Q: What does r2SCAN with spin–orbit coupling give for mobile holes (h⁺) in ordered In₂.₅Ga₀.₅F₄ in I-4?
A: The Seebeck coefficient α for a doping density of 1e+18/cm³ at 300 K is 756 μV/K, the Seebeck coefficient α for a doping density of 1e+19/cm³ at 300 K is 558 μV/K, the Seebeck coefficient α for a doping density of 1e+20/cm³ at 300 K is 360 μV/K and the Seebeck coefficient α for a doping density of 1e+21/cm³ at 300 K is 168 μV/K.

Task: estimate the HSE06 with spin–orbit coupling result for mobile holes (h⁺) in zinc beryllium telluride (ZnBeTe₂) in Pmn2₁.
Answer: Seebeck coefficient α for a doping density of 1e+18/cm³ at 300 K 375 μV/K, Seebeck coefficient α for a doping density of 1e+19/cm³ at 300 K 191 μV/K, Seebeck coefficient α for a doping density of 1e+20/cm³ at 300 K 74 μV/K and Seebeck coefficient α for a doping density of 1e+21/cm³ at 300 K 27 μV/K